First-principles data

PBE+U predicts that ilmenite-type MnNiO₃ has a magnetic moment per atom of 0.20 Bohr magnetons per atom. Measurements on it find a saturation moment per atom of 0.14 μB (ilmenite, approximate, per formula unit). PBE gives hcp thulium in P6₃/mmc (remark: doubtful: the result may have an error that comes from the set-up or the analysis) a density of states N(E) averaged over approximately EF ± 0.2 eV of 10.67 states/eV per atom, an average vF of 0.351 10⁵ m/s and a near-EF spin polarization of -92.40 %. PBEsol gives HfSiC₂ in Cm a ΔHf of -0.03 eV atom⁻¹. HSE06 predicts that dilithium oxide in Pn3̄m has a theoretical min. direct gap of 4.647 eV.